Y$_{7}$Cu$_{3}$ (P6$_{3}$mc) was studied in r²SCAN, where its nearest-neighbour bond length d(Y–Cu) equals 2.84 Å.
gallium metaphosphate (Cc) was studied in r²SCAN, where its nearest-neighbour bond length d(P–O) equals 1.48 Å and its nearest-neighbour bond length d(Ga–O) equals 1.94 Å.
BaGa$_{2}$As$_{2}$O$_{7}$ (R32) was studied in r²SCAN, where its nearest-neighbour bond length d(Ga–O) equals 1.76 Å, its nearest-neighbour bond length d(As–O) equals 1.78 Å and its nearest-neighbour bond length d(Ba–O) equals 2.78 Å.
Ca3MnBr2Cl6 (C2/m) was studied in r2SCAN+U+rVV10, where its nearest-neighbour bond length d(Mn–Cl) equals 2.52 Å, its nearest-neighbour bond length d(Ca–Cl) equals 2.72 Å and its nearest-neighbour bond length d(Ca–Br) equals 2.84 Å.
Within r²SCAN, Ca$_{2}$LaAg$_{4}$ (Immm) is found to have a nearest-neighbour spacing d(Ag–Ag) of 2.73 Å, a nearest-neighbour bond length d(Ca–Ag) of 3.10 Å and a nearest-neighbour bond length d(La–Ag) of 3.34 Å.
Within r2SCAN+rVV10, C4H8Cl2CuN2O4 (C2/c) is found to have a nearest-neighbour bond length d(H–O) of 0.98 Å, a nearest-neighbour bond length d(H–C) of 1.08 Å, a nearest-neighbour bond length d(N–O) of 1.30 Å, a nearest-neighbour bond length d(Cu–O) of 1.95 Å and a nearest-neighbour bond length d(Cu–Cl) of 2.26 Å.
Within r²SCAN, Pt4B (P4/nmm) is found to have a nearest-neighbour bond length d(Pt–B) of 2.29 Å and a nearest-neighbour spacing d(Pt–Pt) of 2.65 Å.
C$_{12}$H$_{12}$Cu$_{2}$N$_{2}$O$_{10}$ (P$\bar{1}$) was studied in r2SCAN+rVV10, where its nearest-neighbour bond length d(H–O) equals 0.97 Å, its nearest-neighbour bond length d(H–C) equals 1.08 Å, its nearest-neighbour bond length d(C–O) equals 1.24 Å, its nearest-neighbour bond length d(N–C) equals 1.34 Å and its nearest-neighbour bond length d(Cu–O) equals 1.86 Å.